DFT results

| Compound | Symmetry | Functional | Result |
|---|---|---|---|
| Mg2ZrRh3 | P4/mmm | r²SCAN | Zr 4d contribution to N(EF) in states per eV per Zr atom 0.30; Rh 4d contribution to N(EF) in states per eV per Rh atom 0.31 |
| BaPb2Sn3Se6 | C2/m | r2SCAN+rVV10 | formation energy relative to the convex hull 61 meV atom⁻¹; cohesive energy per atom 3.73 eV atom⁻¹; density ρ 6.51 g/cm^3; ΔHf (incl. SOC) -0.773 eV atom⁻¹ |
| Na2LiScF6 | P21/c | r²SCAN | Sc 3d orbital occupancy per atom 1.1; scandium 3d band centre (filled states only, valence band top at zero) -1.69 eV; F 2p orbital occupancy per atom 5.7; fluorine 2p band centre (filled states only, valence band top at zero) -0.94 eV |
| V2AuSn | I4/mmm | r²SCAN | Sn 5p orbital occupancy per atom 3.2; occupied Sn 5p band center relative to the Fermi level -3.97 eV |
| InHf2(PO4)3 | R-3c | r2SCAN+SOC | r²SCAN energy gap with spin-orbit interaction 4.80 eV |
| SrYAgSe3 | Cmcm | r2SCAN+rVV10 | electron effective mass me* along the a direction 0.42 m_0; b-axis electron effective mass 1.1 m_0; electron mass parallel to the c-axis 1.3 m_0 |
| Ce3Os | Pnma | r²SCAN | volume 28.3 A^3/atom |
| Sr2Si5N8 | Pmn21 | r2SCAN shifted to the HSE06 gap | refractive index in the long-wavelength limit 2.02; high-frequency dielectric constant ε∞ 4.09; index of refraction n for 589 nm light 2.06; static electronic birefringence 0.021; birefringence value (Δn) at λ = 589 nm 0.024; V-number 38 |
| Hf2CrRh | P4/mmm | r²SCAN | CIE 1976 lightness 75; a* coordinate in CIELAB color space 2; colour coordinate b* 2; CIE 1976 a,b chroma 3 |
| Ca4Pu3ZrN8 | R-3m | r²SCAN | avg. Bader charge (Ca) 1.45 e; avg. Bader charge (Pu) 1.98 e; avg. Bader charge (Zr) 2.28 e; avg. Bader charge (N) -1.75 e |
| Sr2AgAl4Si3 | P-4m2 | r²SCAN | Re εr at 633 nm wavelength 1.0; imaginary part of the dielectric function at 633 nm 20 |
| FrNiBr3 | P63/mmc | r2SCAN+U+rVV10 | Ni 3d orbital occupancy per atom 8.3; nickel 3d band centre (filled states only, valence band top at zero) -3.26 eV; Br 4p orbital occupancy per atom 5.6; bromine 4p band centre (filled states only, valence band top at zero) -1.47 eV |